DFT results

SnGe$_{5}$ (P$\bar{1}$), ($\bar{1}$11) surface / r2SCAN+rVV10 / E$_{surf}$ 1.13 J/m^2
HfVS4 (P2/m) / r2SCAN+rVV10 / exfoliation energy (E$_{exf}$) 21.2 meV Å⁻²
Gd$_{3}$O(CO$_{3}$)$_{3}$(OH) (C2) / r²SCAN / density 5.71 g/cm^3 / energy above the convex hull of competing phases 39 meV per atom / atomization energy per atom 6.27 eV atom⁻¹
Al$_{2}$RhFe (I4/mmm) / r²SCAN / density 6.81 g/cm^3 / energy above the convex hull of competing phases 30 meV per atom / atomization energy per atom 5.00 eV atom⁻¹ / electronic density of states at the Fermi level N(E$_{F}$) 0.23 per eV per atom
GaAlSi2C2N2 (Pm) / r²SCAN / volume 10.6 A^3/atom
V$_{4}$N$_{5}$ (I4/m), (100) surface / r²SCAN / E$_{surf}$ 1.18 J/m^2
Ti$_{3}$O (Pmma) / r²SCAN / total magnetic moment per atom 0.00 μB per atom
NiNb$_{12}$Si$_{5}$ (I422) / r²SCAN / bulk modulus 202 GPa
Ru$_{4}$Pb$_{4}$O$_{13}$ (Pmma) / r²SCAN / volume 13.0 A^3/atom
Zn$_{2}$GeSiP$_{4}$ (I$\bar{4}$), (102) surface / r2SCAN+rVV10 / E$_{surf}$ 1.13 J/m^2
Cs (Im$\bar{3}$m), (211) surface / r2SCAN+rVV10 / work function 1.98 eV [measured: Cs (Im-3m): work function = 1.93 eV (average value)]
Bi$_{3}$LaK$_{3}$CsS$_{8}$ (R32) / r²SCAN / shear modulus 19 GPa / E-modulus 45 GPa
BaLaPd2 (Pmn21) / r²SCAN / bulk modulus 48 GPa
WTi$_{20}$Sc$_{6}$C$_{26}$ (Imm2) / r²SCAN / shear modulus 168 GPa / E-modulus 407 GPa
KNa2LaPd6B2 (R3m) / r²SCAN / shear modulus 19 GPa / E-modulus 52 GPa
MoTaN$_{2}$ (P$\bar{6}$m2) / r²SCAN / total magnetic moment per atom 0.00 μB per atom
Si$_{35}$C$_{37}$ (P$\bar{4}$m2) / HSE / volume 10.1 A^3/atom
HfZnN$_{2}$ (P3m1) / HSE / volume 12.1 A^3/atom
V$_{2}$TeO$_{8}$ (P$\bar{3}$) / r2SCAN+U+rVV10 / bulk modulus 32 GPa
La2Co7 (R-3m) / r²SCAN / maximum local moment m$_{max}$ 1.88 Bohr magnetons / volume magnetization μ$_{0M}$ 0.81 T / Fermi-level spin polarization magnitude 69 % / energetic preference for ferromagnetism over the lowest-lying alternative ordering 13 meV per magnetic atom [measured: La2Co7 (P63/mmc): saturation moment per atom = 0.733 μB]
HfAsS (P4/nmm), (001) surface / r²SCAN (remark: on (001), nearest to Hf and S) / E$_{a}$(H$_{2}$(g) dissociative adsorption, r2SCAN) 1.44 eV / H$_{2}$ dissociation TS energy (r2SCAN) 1.44 eV / r2SCAN dissociative adsorption energy of H$_{2}$ (adjacent fragments) 1.19 eV
V$_{2}$LaSr$_{2}$O$_{7}$ (Cmcm) / r²SCAN / bulk modulus 155 GPa
Ga$_{2}$CaO$_{4}$ (P2$_{1}$/m) / r²SCAN / shear modulus 73 GPa / E-modulus 190 GPa
GaInBiLaO$_{6}$ (Pc) / HSE / computed E$_{g}$^dir 4.44 eV / computed E$_{gap}$ with SO coupling 3.64 eV / density 8.10 g/cm^3 / energy above the convex hull of competing phases 90 meV per atom